With r²SCAN, we obtain for an O atom (bonded to 2 Ga and 1 Zn; 3.13 Å from the defect) (the lower in coupling of 2 such) at an O vacancy holding two H (charge +2; as one H on metal and a hydroxyl; the missing O was bonded to 2 Ga and 2 Zn; nearest metals Ga at 1.9 Å, Zn at 1.9 Å, Ga at 2.4 Å, Zn at 2.5 Å and Zn at 3.3 Å) in amorphous Ga-Zn-O with Ga:Zn = 2:1 (remark: such values missed their lab check; a learned potential made the glass) a quadrupole coupling C_Q of ¹⁷O of 4.66 MHz and a field-gradient asymmetry η of 0.67.
With RPBE//rev-vdW-DF2, we obtain for the reaction SiH3N(CH3)2* → N(CH3)2* + SiH3* on Si-terminated MnP-type RhSi(011) (axes b < a < c) precovered with 3.8 N(CH3)2 per nm² (1.58 nm² cell) (remark: the layer rearranges into a higher form than its reference, and a lower one may exist; only an estimate, as no saddle converged; it binds differently on the clean surface) an energy of the transition state less that on the clean surface, both relative to the gas of 1.88 eV.
With r²SCAN+rVV10, we obtain for a C atom (in C4H12NSi; bonded to 3 H and C; one of 2 alike) of the adsorbed product of the step O-H* + SiH2(NEt2)2 → O-SiH2(NEt2)* + HNEt2 on HfO2(-111) (monoclinic, hydroxylated, 2.3 terminal OH + 2.3 bridging OH + 2.3 H2O per nm²) (coverage 0.76 per nm²) (remark: the product may have lower forms) a bond length C-H of 1.09 Å, a bond length C-C of 1.53 Å and a height above the adsorbate-free surface's top heavy atom of 2.7 Å.
Calculations on a single Co adatom on Cu(100) with Ag in a quarter of its top layer with GGA-PBEsol (remark: the same calculation in r2SCAN+rVV10 missed its lab check on metal adatoms; the added element's arrangement is assumed) yield an adsorption energy from the free atom (negative if bound) of -3.515 eV.
With r²SCAN+rVV10, we obtain for a C atom (bonded to 2 H, O and C; one of 4 alike) of intact adsorbed Hf(OEt)4 on amorphous SiO2 with 4.1 Si-CH3 per nm² (coverage 0.34 per nm²) (remark: one small patch, and a learned potential made the glass) a bond length C-H of 1.10 Å, a bond length C-O of 1.39 Å, a bond length C-C of 1.52 Å and a height above the adsorbate-free surface's top heavy atom of 1.2 Å.
Calculations on an O atom (bonded to 3 Ga; 3.26 Å from the defect) at interstitial H (charge -1; as a hydroxyl; nearest metals Ga at 2.4 Å, Ga at 2.5 Å, In at 3.1 Å, Ga at 3.3 Å and Ga at 3.3 Å) in amorphous In-Ga-Zn-O (In:Ga:Zn = 1:2:1) with LAK on r²SCAN geometries (remark: such values missed their lab check; a learned potential made the glass; metals trap two of the electrons, and in HSE06 such forms are almost never as stable as charge +1; includes a lasting rearrangement of the glass) yield a quadrupole coupling C_Q of ¹⁷O of 5.49 MHz.
Calculations on vanadium (V, which isn't a vacancy) on Al's site in wurtzite AlN in P63mc (charge 0, spin 1, about C3v symmetry, nucleus: Al with 4 N at 1.88 to 1.90 Å, 3.05 Å from the atom with the most spin, mean of 3 alike) with HSE (remark: the isotropic part lacks core polarization) yield a principal ²⁷Al hyperfine value (smallest in size) of 7.33 MHz, a principal ²⁷Al hyperfine value (middle in size) of 7.78 MHz and a principal ²⁷Al hyperfine value (largest in size) of 10.0 MHz.
Calculations on one impact of a neutral 50 eV Ar atom on free h-BN monolayer in vacuum (incident at 75° from the normal, on a line that passes 1.75 Å from N at the top and 1.78 Å from B at the top, slab at 0 K, at the moment of the greatest force on the projectile) with r²SCAN (remark: not checked against measurements; one trajectory, not a mean) yield a potential energy (relative to the slab at rest and the projectile far away) of 2.91 eV.